* Si (silicon), (Au_Si + In_Si) complex, -1 charge state, S = 1/2, symmetry close to Cs: PBEsol on HSE06 geometries sum of Au atomic spin populations 0.14 electrons, sum of In atomic spin populations 0.01 electrons, sum of Si atomic spin populations 0.85 electrons